{"compound": "Sr-Ag-Bi compound SrAgBi", "space_group": "I41md", "method": "PBEsol", "density of states within about 0.2 eV of the Fermi level [states/eV per atom]": 0.331}
{"compound": "Al1 As1 S4", "space_group": "I-4", "method": "PBEsol", "lowest optical phonon at the zone centre (negative if imaginary) [cm⁻¹]": 87.80, "mean lattice thermal conductivity at 300 K [W/(m K)]": 3.752, "lattice thermal conductivity across the c axis at 300 K [W/(m K)]": 3.295, "lattice thermal conductivity along the c axis at 300 K [W/(m K)]": 4.667, "mean lattice thermal conductivity at 300 K with a single isotope of each element [W/(m K)]": 3.767}
{"compound": "Ti-Ru-Pt compound TiRuPt", "space_group": "P63/mmc", "method": "HSE06", "remark": "doubtful: it includes the strain energy of another functional's geometry", "energy of formation [eV per atom]": -0.78}
{"compound": "C1 Hf1 Si1 Zr1", "space_group": "Pmn21", "method": "optB88-vdW", "density of states within about 0.2 eV of the Fermi level [states/eV per atom]": 0.482}
{"compound": "Na2CaHfTe4", "space_group": "P2/m", "system": "-0.8% biaxial strain in the (001) plane", "method": "HSE06", "calculated smallest direct gap [eV]": 0.824, "energy relative to the unstrained cell [meV/atom]": 0.850, "mean in-plane stress, positive in tension [GPa]": -0.562}
{"compound": "Sr-Au-Zn compound SrAu2Zn", "space_group": "R-3m", "method": "HSE06", "remark": "without LO-TO splitting", "top optical phonon [cm⁻¹]": 159}
{"compound": "Sc2MgZn", "space_group": "P4/mmm", "method": "vdW-DF3-opt1", "remark": "doubtful", "mean Fermi velocity [10⁵ m/s]": 1.968}
{"compound": "At1 S1 Y1", "space_group": "P21/m", "system": "fixed BiSAt cell", "method": "r2SCAN", "remark": "without LO-TO splitting", "top optical phonon [cm⁻¹]": 278}
{"compound": "LuTlS2", "space_group": "R-3m", "method": "PBEsol", "elastic constant C33 [GPa]": 99.87, "elastic constant C44 [GPa]": 32.38, "Poisson's ratio (Hill average)": 0.255, "longitudinal speed of sound in a polycrystal [km/s]": 3.529, "transverse speed of sound in a polycrystal [km/s]": 2.024, "elastic Debye temperature [K]": 232.0}
{"compound": "Sr-Pd compound Sr2Pd", "space_group": "I4/mmm", "method": "HSE06", "density of states within about 0.2 eV of the Fermi level [states/eV per atom]": 0.495, "mean Fermi velocity [10⁵ m/s]": 5.492, "shear modulus (Hill average) [GPa]": 11.69, "Young's modulus (Hill average) [GPa]": 29.81, "elastic constant C11 [GPa]": 57.13, "elastic constant C12 [GPa]": 6.80}
{"compound": "SrMg2H6 (strontium magnesium hydride)", "space_group": "P-31m", "system": "-1.5% isotropic strain within the (11-20) plane", "method": "HSE06", "calculated band gap [eV]": 3.99}
{"compound": "Sn-Zr compound SnZr3", "space_group": "I4/mmm", "method": "HSE06", "lowest optical phonon at the zone centre (negative if imaginary) [cm⁻¹]": 124.4}